HfGeZrTiO8 (P2) by r2SCAN+D3(BJ) (remark: doubtful) → mh* (harmonic average over directions) 5.277 m_e
GaTlSeTe (P3m1), sheet, 1 monolayer by PBE+D3(BJ) → mh* (harmonic average over directions) 3.213 m_e
WS2 (tungsten sulfide) (P6_3/mmc), sheet, 1 monolayer by rev-vdW-DF2 → mh* (harmonic average over directions) 0.416 m_e
SnCdP2 chalcopyrite by r2SCAN+D3(BJ) → mh* (harmonic average over directions) 0.157 m_e, Voigt–Reuss–Hill shear modulus 31.62 GPa, VRH-averaged elastic modulus E 82.08 GPa, C11 94.99 GPa, C12 53.54 GPa, C13 54.77 GPa
CsRbPtI6 (cesium rubidium platinum iodide) (F-43m) by PBE+SOC (remark: doubtful: the gap is so narrow that the bands may be inverted) → mh* (harmonic average over directions) 0.793 m_e
zinc-blende CdSe (F-43m) by GGA-PBEsol → mh* (harmonic average over directions) 0.132 m_e; vs experiment: CdSe (P63mc): hole mass 0.6 m_e
ordered W0.5Mo0.5O3 (Pm) by r²SCAN (remark: doubtful) → mh* (harmonic average over directions) 1.737 m_e
Sc3GaBAl3N8 (Pm) by LDA → mh* (harmonic average over directions) 1.616 m_e
ordered InBr0.5I0.5 (Amm2), sheet, 1 monolayer by rev-vdW-DF2 → mh* (harmonic average over directions) 0.389 m_e
Ga3In3Se5Te (Cm), sheet, 1 monolayer by PBE+D3(BJ) (remark: doubtful) → mh* (harmonic average over directions) 3.643 m_e
ordered Mo0.5W0.5S2 (Cm), sheet, 1 monolayer by PBE+D3(BJ) → mh* (harmonic average over directions) 0.498 m_e
ordered Cd0.4Zn0.6S0.6Se0.4 (R3m) by LDA → mh* (harmonic average over directions) 0.351 m_e, Voigt–Reuss–Hill shear modulus 25.22 GPa, VRH-averaged elastic modulus E 67.52 GPa, C11 102.1 GPa, C12 52.79 GPa
Ca4SiI2Br2 (P-42m) by LDA (remark: doubtful: the gap is so narrow that the bands may be inverted) → mh* (harmonic average over directions) 0.477 m_e
HfZr2Se6 (hafnium zirconium selenide) (R-3) by r2SCAN+D3(BJ) → mh* (harmonic average over directions) 0.547 m_e
B2CSe (R3m) by LAK → mh* (harmonic average over directions) 0.347 m_e
Cs3KAg2SbBi (Pm) by GGA-PBE → mh* (harmonic average over directions) 1.803 m_e, formation energy referenced to the Amm2 phases of K4Ag2SbBi and Cs4Ag2SbBi 8.465 meV/atom